DFT results

Calculations on the removal of one surface atom as TiH(g) on H/TiN(100) with 1.4 H atoms nm⁻² adsorbed on the originally clean surface (0.71 nm² cell) with rev-vdW-DF2//r2SCAN+rVV10 (remark: not checked against measurements; an upper bound) yield a removal energy at the easiest site found, with any ligands taken from the surface of 8.37 eV.

With ωB97X-D3(BJ), we obtain for gaseous SiHFCl2⁺ (doublet, cation of: dichlorofluorosilane) a stockholder (Hirshfeld) charge on Si of 0.61 e, a stockholder (Hirshfeld) charge on H of 0.02 e, a stockholder (Hirshfeld) charge on F of -0.12 e, a per-atom Cl Hirshfeld charge of 0.24 e, an integrated spin density on the Si atom (Hirshfeld partitioning) of 0.01 and an integrated spin density on the H atom (Hirshfeld partitioning) of 0.00.

With RPBE, we obtain for S substituting for Ru at the Σ7 (321)[-111] symmetric tilt grain boundary in CsCl-type RuAl (one solute atom per 1.00 nm²) (remark: not checked against measurements) an energy of the solute at its most stable segregation site minus that on a substitutional site in bulk RuAl of -1.40 eV.

With r2SCAN+rVV10, we obtain for one H2O molecule in La<sub>2</sub>O<sub>3</sub> (amorphous) (at one cell's lowest site, centred 2.51 Å from the nearest atom of the undisturbed glass, closest contact H to O 1.54 Å) (remark: not checked against measurements; a learned potential made the glass; for the intact gas, which may also react with the glass) an insertion energy (from the gas phase, negative when bound) of -1.00 eV and a ΔZPE of dissolution of 0.08 eV.

Calculations on a free-standing (011) film of 8 cation layers cut from polar orthorhombic (Pca21) ZrO2 (polar axis c, with 1 H2O taken up on each face per 38 Å² cell) with r2SCAN on r2SCAN+rVV10 geometries (remark: not checked against measurements) yield a total energy of the corresponding bulk phase relative to the bulk m-phase (P21/c) of 50.0 meV per cation.

With ωB97X-D3(BJ), we obtain for the gas-phase reaction Si(CH3)3(OCH3) + cyclo[NHSiH2NHSiH2] → Si(CH3)3(cyclo[NSiH2NHSiH2]) + CH3OH (second reactant: a molecular model of a silazane ring of two Si; surface modeled: silicon nitride) (remark: a structure keeps a stray imaginary mode) an entropy of the singlet transition state relative to the separated reactants at 298 K and 1 bar of -188.4 J/(mol K) and a ZPE contribution to ΔH‡ relative to the separated reactants on the singlet surface of -2.6 kJ mol⁻¹.

Calculations on a Ta interstitial defect (Ta<sub>i</sub>) in β-silicon nitride (space group P6<sub>3</sub>/m) (charge -2, spin 1/2, about C1 symmetry, nucleus: Si with 4 N at 1.71 to 1.75 Å, 3.46 Å from the atom with the most spin, mean of 2 alike) with PBEsol on HSE06 geometries (remark: a lower, rearranged state exists; the isotropic part lacks core polarization) yield an isotropic ²⁹Si hyperfine parameter A<sub>iso</sub> of -11.0 MHz and an anisotropic part b of the silicon-29 hyperfine interaction (where A∥ = a + 2b) of -0.47 MHz.

Calculations on a Hf atom (in C6H20HfN3O3Sn; bonded to 3 O and N, and to 2 O of the surface) of the adsorbed product of the step Hf-O-H* + Sn(NMe2)4 → Hf-O-Sn(NMe2)3* + HNMe2 (earlier: HfCl4 binds at O-H and loses Cl as HCl, then H2O replaces the grafted group's Cl with OH, releasing HCl (three times)) on (101)-oriented α-cristobalite SiO<sub>2</sub> with a single-silanol surface concentration of 4.9 × 10¹⁴ cm⁻² (coverage 0.61 per nm²) with PBEsol ΔSCF on r2SCAN+rVV10 geometries (remark: not checked against measurements; the product may have lower forms; less sure for a transition metal in a compound) yield a ΔE<sub>B</sub>(Hf 4f7/2) relative to Hf bound to 4 Cl in HfCl<sub>4</sub>(g) of -1.99 eV.

With r2SCAN, we obtain for an unsupported 0.64-nm-thick nanosheet with (110) faces, made of IrAl (space group Pm-3m) (3 atomic layers, with 7.9 Cl atoms/nm² adsorbed in an ordered layer on the top face) a z(Cl) − z(highest film atom) of 1.79 Å, a shortest Cl–Ir adsorbate–substrate distance of 2.47 Å, a shortest Cl–Al adsorbate–substrate distance of 2.49 Å and a shortest distance from adsorbed Cl to Cl of 2.99 Å.

With PBEsol (partly with r2SCAN force constants) + T-matrix and Boltzmann transport, we obtain for a B interstitial defect (B<sub>i</sub>) in 3C-silicon carbide (space group F-43m) (charge +1, no free-carrier scattering, 1e20 defects/cm³) (remark: the same calculation in r2SCAN missed its lab check on dopants that give free carriers; the defect's scattering is probably a little low; from a small supercell, whose images affect the defect strongly) a mode-averaged phonon-defect scattering rate at 2 THz with only the interatomic force constants (IFCs) perturbed of 0.085 ns⁻¹, a mode-averaged phonon-defect scattering rate at 3 THz with only the interatomic force constants (IFCs) perturbed of 0.49 ns⁻¹, a mode-averaged phonon-defect scattering rate at 4 THz with only the interatomic force constants (IFCs) perturbed of 1.9 ns⁻¹, a mode-averaged phonon-defect scattering rate at 6 THz with only the interatomic force constants (IFCs) perturbed of 21 ns⁻¹, a mode-averaged phonon-defect scattering rate at 8 THz with only the interatomic force constants (IFCs) perturbed of 93 ns⁻¹ and a mode-averaged phonon-defect scattering rate at 12 THz with only the interatomic force constants (IFCs) perturbed of 99 ns⁻¹.

With r2SCAN, we obtain for a Zn atom (bonded to 4 O at 1.89 to 2.11 Å) in a-InZnO (In:Zn = 1:2) (defect-free, quenched sample 2) (remark: such values missed their lab check; a learned potential made the glass) a nuclear quadrupole coupling constant C_Q of ⁶⁷Zn of 28.3 MHz and an EFG tensor asymmetry of 0.50.

With HSE06, we obtain for Y3Rh3Ga8 (space group Immm) (r2SCAN structure, axes a < b < c) a ρλ along the a axis at constant λ of 17.1 ×10⁻¹⁶ Ω m², a ρλ along the b axis at constant λ of 17.6 ×10⁻¹⁶ Ω m², a ρ₀λ product along c (constant mean free path approximation) of 33.1 ×10⁻¹⁶ Ω m² and a ρλ product (constant mean free path, from the direction-averaged conductivity) of 20.6 ×10⁻¹⁶ Ω m².

Calculations on an O atom (bonded to 2 In and 1 Ga; 3.20 Å from the defect) at interstitial H (charge +1; as a hydroxyl; nearest metals In at 2.6 Å, Ga at 2.6 Å, In at 2.6 Å, Ga at 2.6 Å and In at 2.9 Å) in amorphous 2:1:1 indium-gallium-zinc oxide with HSE06 on r2SCAN geometries (remark: such values missed their lab check; a learned potential made the glass; includes a lasting rearrangement of the glass) yield an oxygen-17 quadrupolar coupling C_Q of 5.63 MHz.

With r2SCAN-D4//PBE0-D3(BJ), we obtain for the gas-phase reaction Sb(OiPr)3 + H2O → Sb(OH)(OiPr)2 + iPrOH (remark: not checked against measurements; the barrier from the reactants' complex may be much higher) a ΔH^‡ at 298 K for one step, referenced to isolated reactants of 17.9 kJ mol⁻¹.

Calculations on a free-standing (001) film of 6 cation layers cut from brookite (Pbca) TiO2 (indexed on a 9.2 × 5.4 × 5.1 Å cell, with 1 × (O replaced by 2 F) on each face per 50 Å² cell) with PBEsol on r2SCAN+rVV10 geometries (remark: not checked against measurements; these methods wrongly put other TiO2 phases below rutile) yield an energy relative to the bulk rutile (P42/mnm) phase and free HF and H2O at 0 K of 79.4 meV per cation and a ΔE<sub>bulk</sub> of the parent crystal vs. rutile (P42/mnm) of -41.9 meV per cation.

Calculations on dissociative electron capture by GeH(NH<sub>2</sub>)<sub>3</sub> in the gas phase giving GeH(NH<sub>2</sub>)<sub>2</sub> + NH<sub>2</sub>⁻ with B2GP-PLYP-D3(BJ)//ωB97X-D3(BJ) (remark: not checked against measurements) yield a reaction threshold energy from thermochemistry at 0 K of 3.06 eV.